First-principles data

Q: What does r2SCAN give for the (11-20) surface of Ag2F (P-3m1) (4.3 Å thick)?
A: The work function is 4.22 eV.

Task: estimate the PBEsol result for the (110) surface of TiRuO4 (I41md) (9.3 Å thick).
Answer: work function 6.33 eV

Task: estimate the r2SCAN+SOC result for the (111) surface of AuSn2 (Fm-3m) (3.9 Å film).
Answer: work function 4.33 eV

Task: estimate the LDA result for a (110) thin film of TiAu (thickness: approx. 7 Å) (remark: doubtful).
Answer: work function 3.89 eV

Q: What does r2SCAN+rVV10 give for the (11-20) surface of ZrNbN2 (P-6m2) (9.2 Å thick)?
A: The work function is 4.01 eV.

Q: What does optB88-vdW give for the (100) surface of SnSb (I-4m2) (9.1 Å film)?
A: The work function is 4.32 eV.

Q: What does PBE give for the (010) surface of NbRu3Al2 (Cmmm) (19.1 Å thick)?
A: The work function is 4.73 eV.

Q: What does LDA give for the (110) surface of CoPt3Ni2 (P4/mmm) (3.8 Å thick)?
A: The work function is 5.59 eV.

Q: What does PBEsol give for a neutral antimony-on-tellurium antisite defect (SbTe) (next to 3 Ge and 3 Sb) in a sheet of GeSb2Te4 (periodic cell with 28 atoms) (remark: doubtful)?
A: The work function is 5.13 eV.

Task: estimate the PBEsol result for the (001) surface of rock-salt HfN (Fm-3m) (4.5 Å film).
Answer: work function 2.88 eV
When HfN (Fm-3m) is measured, the work function is 3.7 eV.

Q: What does PBEsol give for a two-dimensional crystal of ordered NbSe0.75S1.25?
A: The work function is 5.88 eV.

Task: estimate the r2SCAN result for the (110) surface of RhNiAl2 (P4/mmm) (6.2 Å thick).
Answer: work function 4.82 eV